compound, space group, system, theory, remark, max. power factor/τ (T = 300 K) [×10¹⁰ W/(m K² s)], max. power factor/τ (T = 600 K) [×10¹⁰ W/(m K² s)], max. power factor/τ (T = 900 K) [×10¹⁰ W/(m K² s)]
rhombohedral Mg3In2Se6, R3, p-type transport, HSE06+SOC, -, 6.5, 15, 20
orthorhombic SrAl2(PO4)2F2, P2_12_12_1, p-type transport, HSE06+SOC, "The holes are so heavy that they may hop rather than move in bands, which the calculation assumes", 6.2, 9.8, 10
BaAg2SnSeS3, P1, holes, r2SCAN+SOC, "The undoped crystal's own electrons and holes change the coefficient by 10 μV/K or more up to 10¹⁸ per cm³ at 900 K, and the second set's often at heavier doping and lower temperature too. Those values hang on the gap, and on giving electrons and holes the same relaxation time. r2SCAN usually makes a gap too narrow. HSE06 gives these bands a gap of 1.21 eV", 2.9, 8.1, 14
monoclinic Ca2RhTaO6, P2_1/c, n-type carriers, r2SCAN+SOC, -, 30, 61, 87